According to GGA-PBEsol, bromargyrite (AgBr) has an aggregate compressional wave velocity V_P of 3.119 km s⁻¹, a S-wave velocity of the polycrystalline material of 1.238 km s⁻¹ and a Debye temperature (elastic) of 147.2 K. Experiment gives AgBr (Fm-3m) a longitudinal speed of sound of 3.06 km/s (low temperature, LA phonon velocity near zone centre) and a Debye temperature of 150 K.

At the GGA-PBEsol level, AlAs (+0.75% [111] uniaxial strain) shows an aggregate compressional wave velocity V_P of 5.799 km s⁻¹, a S-wave velocity of the polycrystalline material of 3.279 km s⁻¹ and a Debye temperature (elastic) of 381.8 K. Experiment gives unstrained AlAs (F-43m) a longitudinal speed of sound of 5.7 km/s (approximate, derived from GaAs/AlAs superlattice line frequencies with elastic model, along growth axis, Raman folded acoustic phonons) and a Debye temperature of 416 K (single crystal).